Computed values

- ordered Cd₀.₂₅Zn₀.₇₅O in Cm, under 12 GPa: PBE hole mass (harmonic mean over directions) 0.281 m_e
- pyrite-type GeO₂, under 3 GPa: rigid-ion Morse (force field) (remark: without LO-TO splitting) top optical phonon 925 cm⁻¹ [expt.: GeO2 (rutile, P42/mnm) at ambient pressure: highest zone-centre phonon = 870 cm⁻¹ (single crystal, B2g, Raman)]